First-principles data

PBEsol ΔSCF on r2SCAN+rVV10 geometries run on bare 4H-SiC(112̄0), Ga atom (in C2H6Ga; bonded to 2 C, and to C of the surface) of reacted GaMe3 (split into C2H6Ga (on C) and CH3 (on Si)), coverage 0.93 per nm² (remark: its lab check passed, but had no case like this; its calibration, in a metal, may not carry over; other products may be lower) finished: core-level Ga 2p3/2 binding energy (from the vacuum level of the adsorbate-free surface, calibrated to one measured line) = 1122.49 eV
HSE06 ΔSCF on r2SCAN+rVV10 geometries run on bare β-Ga2O3(010), surface Ga atom (bonded to 3 O, and to Cl of the adsorbate; 0.1 Å above the adsorbate-free surface's top heavy atom; Ga-O 1.77 to 1.91 Å, Ga-adsorbate Cl 2.31 Å; one of 2 alike) beside reacted HfCl4 (split into Cl3Hf (on Ga and O) and Cl (on Ga)), coverage 0.73 per nm² (remark: its lab check passed, but had no case like this; the surface is metastable, as it has a lower form; its calibration, in a metal, may not carry over; other products may be lower) finished: core-level Ga 2p3/2 binding energy (from the vacuum level of the adsorbate-free surface, calibrated to one measured line) = 1123.33 eV
r2SCAN ΔSCF on r2SCAN+rVV10 geometries run on bare GaN(10-10), surface Ga atom (bonded to 3 N, and to N of the adsorbate; level with the adsorbate-free surface's top heavy atom; one of 2 alike) beside the adsorbed product of the step N2H4 → NHNH2* + H* (N2H4 dissociates at a bond to H), coverage 1.01 per nm² (remark: its lab check passed, but had no case like this; its calibration, in a metal, may not carry over; the product may have lower forms) finished: core-level Ga 2p3/2 binding energy (from the vacuum level of the adsorbate-free surface, calibrated to one measured line) = 1121.79 eV
r2SCAN ΔSCF on r2SCAN+rVV10 geometries run on bare, unpassivated (101) surface of the anatase polymorph of TiO₂, Ga atom (bonded to 3 C, and to O of the surface) of intact adsorbed GaMe3, coverage 0.86 per nm² (remark: its lab check passed, but had no case like this; its calibration, in a metal, may not carry over) finished: core-level Ga 2p3/2 binding energy (from the vacuum level of the adsorbate-free surface, calibrated to one measured line) = 1121.36 eV
HSE06 ΔSCF on r2SCAN+rVV10 geometries run on bare monoclinic HfO2(001), Ga atom (bonded to 3 C, and to O of the surface) of intact adsorbed GaMe3, coverage 0.95 per nm² (remark: its lab check passed, but had no case like this; the surface is metastable, as it has a lower form; its calibration, in a metal, may not carry over) finished: core-level Ga 2p3/2 binding energy (from the vacuum level of the adsorbate-free surface, calibrated to one measured line) = 1122.13 eV
RPBE ΔSCF on r2SCAN+rVV10 geometries run on TaN(100) (cubic, clean, distorted), Ga atom (bonded to 3 C, and to N of the surface) of intact adsorbed GaMe3, coverage 0.65 per nm² (remark: its lab check passed, but had no case like this; the thin slab distorts; the surface is metastable, as it has a lower form; the slab is probably too thin, so it may be 0.4 eV off; its calibration, in a metal, may not carry over) finished: core-level Ga 2p3/2 binding energy (from the Fermi level, calibrated to one measured line) = 1117.57 eV
PBEsol ΔSCF on r2SCAN+rVV10 geometries run on amorphous InGaZnO₄ with a surface OH density of 6.9 nm⁻², surface Ga atom (bonded to 4 O; 1.7 Å below the adsorbate-free surface's top heavy atom) beside the adsorbed product of the step O-In(acac)2* + H2O → O-In(OH)(acac)* + Hacac (earlier: In(acac)3 binds at O-H and loses acac as Hacac), coverage 0.86 per nm² (remark: its lab check passed, but had no case like this; one small patch, and a learned potential made the glass; the surface is metastable, as it has a lower form; its calibration, in a metal, may not carry over; the product may have lower forms) finished: core-level Ga 2p3/2 binding energy (from the vacuum level of the adsorbate-free surface, calibrated to one measured line) = 1121.39 eV